Calculated properties

| formula | system | functional | remark | O 1s ΔBE (initial-state part, ref. mean BE inside a-SiO2 without the defect) [eV] | final-state contribution to the O 1s core-level shift relative to the mean line inside defect-free amorphous SiO2 [eV] |
|---|---|---|---|---|---|
| SiO2/Si(001) | O atom (bonded to 2 Si at 1.60 to 1.63 Å with an angle of 158°; 3.5 Å from the defect's centre; 1.0 Å into the Si from the interface) at a Si dangling bond (backed by three Si, a model of the Pb1 centre) with added O (charge 0; spin moment 1 μB; 0.6 Å into the Si from the interface) in a stack | PBEsol ΔSCF on HSE06 geometries | atoms' shifts narrowly missed their lab check; one small model of the interface; the defect has rebonded away from its first site; includes this model's interface dipole | -0.12 | -1.35 |